| compound | space group | system | functional | remark | surface energy per unit area [J/m²] | observed |
|---|---|---|---|---|---|---|
| trigonal Si₂CGe | P3m1 | (112̄0) slab, 3.5 Å thick layer | PET-OMAD-S (machine-learned potential) | - | 0.62 | - |
| D023 ZrAl₃ | - | (100) slab, 4.0 Å thick layer | MS2 | doubtful: it includes the strain energy of another functional's geometry | 1.82 | - |
| orthorhombic PdNi | Pmmn | (001) slab, 10.8 Å thick layer | EAM (force field) | - | 1.76 | - |
| trigonal CrMnTe₂ | P3̄m1 | (101̄0) slab, 7.1 Å thick layer | DFT (PBEsol) | - | 0.60 | - |
| orthorhombic Ta₂TiC₃ | Immm | (001) slab, 18.8 Å thick layer | DFT (PBE) | - | 3.62 | - |
| CuPt-type InGaP₂ | - | (112̄0) slab, 4.0 Å thick layer | PBE+D3(BJ) | doubtful: it includes the strain energy of another functional's geometry | 0.76 | - |
| Th2S3-type Ti₂O₃ | Pnma | (100) slab, 3.9 Å thick layer | MACE-MPA-0+D3(BJ) (machine-learned potential) | - | 1.29 | - |
| rhombohedral AuCrS₂ | R3̄m | (112̄0) slab, 7.1 Å thick layer | r2SCAN meta-GGA | doubtful: it includes the strain energy of another functional's geometry | 0.77 | - |
| orthorhombic GaAlN₂ | Pmn2₁ | (100) slab, 6.3 Å thick layer | DFT (PBE) | - | 1.88 | - |
| tetragonal MgSc₂Ga₂ | P4/mbm | (100) slab, 7.2 Å thick layer | MACE-MPA-0 (machine-learned potential) | - | 1.42 | - |
| tetragonal Ba₃Sc₂O₆ | I4/mmm | (101) slab, 4.0 Å thick layer | SevenNet-l3i5 (machine-learned potential) | - | 0.58 | - |
| cubic PdFe₃ | Fm3̄m | (110) slab, 4.1 Å thick layer | DFT (PBEsol) | - | 2.10 | - |
| tetragonal Na₄MgTe₂Cl₂ | I4/mmm | (100) slab, 11.8 Å thick layer | PET-OMat-S+D3(BJ) (machine-learned potential) | - | 0.29 | - |
| CaC2-type BaO₂ | - | (001) slab, 10.4 Å thick layer | DFT (PBE) | - | 0.22 | - |
| monoclinic HfSnO₄ | P2₁/c | (001) slab, 5.3 Å thick layer | PET-OMAD-S (machine-learned potential) | - | 1.38 | - |
| cubic Al | Fm3̄m | (001) slab, 18.1 Å thick layer | PET-OMat-S (machine-learned potential) | - | 0.91 | Al (Fm-3m): mean surface energy = 0.98 J/m² |
| hexagonal WN | P6₃mc | (101̄0) slab, 10.1 Å thick layer | PET-MAD-S 1.6 (machine-learned potential) | - | 0.71 | - |
| zinc-blende BeS | F4̄3m | (110) slab, 20.7 Å thick layer | r2SCAN meta-GGA | - | 0.70 | - |
| MoNi | P4/nmm | (101) surface, 10.9 Å film | PET-OMat-S (machine-learned potential) | - | 2.57 | - |
| orthorhombic PdS₂ | Pbca | (100) slab, 8.3 Å thick layer | WC | - | 0.76 | - |
| hexagonal Mg₃Au | P6₃/mmc | (0001) slab, 8.6 Å thick layer | DFT-LDA | doubtful: it includes the strain energy of another functional's geometry | 1.09 | - |
| periclase (MgO) | - | (110) slab, 17.9 Å thick layer | PBE+D3 | doubtful: it includes the strain energy of another functional's geometry | 2.62 | MgO (Fm-3m): surface energy = 1.2 J/m² (298 K) |
| monoclinic GeSiO₄ | P2₁ | (001) slab, 14.1 Å thick layer | DFT (PBEsol) | - | 1.57 | - |
| trigonal Nb₂CN | P3m1 | (112̄0) slab, 6.5 Å thick layer | r2SCAN meta-GGA | doubtful: it includes the strain energy of another functional's geometry | 1.56 | - |